In₂AgAu₃Sn₃ (space group P3m1) was studied in rev-vdW-DF2 (remark: doubtful), where its average DOS within approximately ±0.2 eV of the Fermi level equals 0.303 states/eV per atom.